Calculated properties

We ran PBEsol on TaSi<sub>2</sub>C<sub>3</sub> (space group Imm2) and found that its E<sub>f</sub> is 0.08 eV per atom.

When AlPS<sub>2</sub>Te<sub>2</sub> (space group P1) is calculated with PET-OMAD-S (machine-learned potential), the θ<sub>D</sub> from elastic constants is 184.7 K.

When CrV<sub>7</sub> (space group I4/mmm) is calculated with HSE06, the theoretical VBM–CBM gap is 0.00 eV.

When Ag<sub>3</sub>Ga (space group Pm-3m) is calculated with HSE06, the E<sub>f</sub> is 0.00 eV per atom.

When cubic CaZrO3 (space group Pm-3m) is calculated with HSE06, the lowest optical phonon frequency at Γ (imaginary shown as negative) is -168.0 1/cm.

We ran HSE06 on ordered MgS<sub>0.25</sub>Se<sub>0.25</sub>Te<sub>0.5</sub> (space group P3m1) and found that its theoretical smallest valence-to-conduction band gap at the same k-point is 2.514 eV.

We ran r2SCAN+D3(BJ) on ordered RbTa<sub>0.75</sub>Nb<sub>0.25</sub>O<sub>3</sub> (space group Im-3m) and found that its E<sub>f</sub> is -2.83 eV per atom.

We ran PBEsol on SnTaTi<sub>2</sub> (space group P4/mmm) and found that its lowest optical phonon frequency at Γ (imaginary shown as negative) is 128.6 1/cm, its e-ph resistivity at room temperature (I ∥ ab) is 28.14 μΩ-cm, its c-axis resistivity due to electron-phonon scattering at room temperature is 32.57 μΩ-cm, its EPC constant λ is 0.372 and its mean free path l<sub>e</sub> of conduction electrons at room temperature is 4.707 nm.

When CdPb<sub>2</sub>SSe<sub>2</sub> (space group P-3m1) is calculated with PET-OMat-S (machine-learned potential), the elastic modulus C<sub>44</sub> is 23.76 GPa, the Voigt-Reuss-Hill Poisson ratio ν<sub>VRH</sub> is 0.332, the longitudinal sound velocity v<sub>l</sub> (polycrystalline) is 3.251 km s⁻¹, the aggregate shear-wave velocity V<sub>S</sub> is 1.629 km s⁻¹ and the θ<sub>D</sub> from elastic constants is 181.7 K.

We ran r2SCAN on Ti4CN3 (space group R-3m) and found that its e-ph resistivity at room temperature (I ∥ ab) is 17.59 μΩ-cm, its c-axis resistivity due to electron-phonon scattering at room temperature is 20.78 μΩ-cm, its EPC constant λ is 0.610 and its mean free path l<sub>e</sub> of conduction electrons at room temperature is 4.790 nm.

When Mg2Ni3PdAl2 (space group I4mm) is calculated with r2SCAN, the atomic volume is 13.3 Å³ per atom.

When LiIrSe₂ (space group P-3m1, #164) is calculated with SevenNet-l3i5 (machine-learned potential) (remark: without LO-TO splitting), the highest-frequency Γ mode without LO–TO splitting is 210 1/cm.